Simulation summary

Compound  Theory  Remark  Result
reaction of adsorbed MoCl with adsorbed H to give adsorbed Mo and adsorbed HCl on the (321) surface of molybdenum  harmonic transition-state theory on RPBE//rev-vdW-DF2  probably too high; only an estimate, as no saddle converged  log10(k$_f$/s⁻¹) at 200 °C, per site at unit coverages -14.3; log10(k$_f$/s⁻¹) at 300 °C, per site at unit coverages -9.2; log10(k$_f$/s⁻¹) at 400 °C, per site at unit coverages -5.6
the reaction RuCl2(CO)* → RuCl(CO)* + Cl* on Ru(0001)  harmonic transition-state theory on RPBE//rev-vdW-DF2  the saddle is mainly another motion than the bond's breaking  log10(k$_f$/s⁻¹) at 200 °C 11.9; log10(k$_f$/s⁻¹) at 300 °C 12.0; log10(k$_f$/s⁻¹) at 400 °C 12.1; 300 °C reverse rate constant per site at unit coverages, log10(k/s⁻¹) 4.3